Calculated properties

[DD-RSH-CAM] WO3 in P21/c, Ba on W's site: dNN(Ba–O) at q = 0 = 2.42 Å, off-centre displacement of the Ba atom at charge 0 = 0.95 Å, dNN(Ba–O) at q = -2 = 2.39 Å, off-centre displacement of the Ba atom at charge -2 = 0.65 Å, dNN(Ba–O) at q = -4 = 2.35 Å, off-centre displacement of the Ba atom at charge -4 = 0.49 Å